With HSE06, we obtain for substitutional N at the O site in amorphous InGaZnO4 quenched at 270 K/ps (oxygen position formerly bound to gallium (1.82 Å) and indium (2.14, 2.32 Å), electron chemical potential at the CBM, atomic references ½N2 and ½O2) (remark: a learned potential made the glass; not checked against measurements, and a related check on crystals missed; one site in one model) a formation energy at charge +1 of 4.76 eV and a formation energy at charge -1 of 3.59 eV.

With rev-vdW-DF2, we obtain for cyclo[C(CHCH)CCCHCHCH](ads) on Mo(321) (remark: this method missed its lab check) a formation energy w.r.t. CH4(g) + H2(g) of 5.87 eV.

Calculations on CHCNC adsorbed on the Ru(10-15) surface with optB88-vdW//rev-vdW-DF2 (remark: the same calculation in rev-vdW-DF2 missed its lab check) yield a formation energy referenced to gas-phase CH4, NH3 and H2 of 3.97 eV.